Within the study of a defect in DD-RSH-CAM (with r2SCAN's lattice and size correction), interstitial lithium in monoclinic hafnium(IV) oxide (P21/c) is found to have a defect's donor level by DD-RSH-CAM, below the conduction-band bottom of 0.73 eV, a defect's acceptor level by DD-RSH-CAM, above the valence-band top of 6.26 eV and a defect's deepest level by DD-RSH-CAM, from the nearer band edge of 0.73 eV.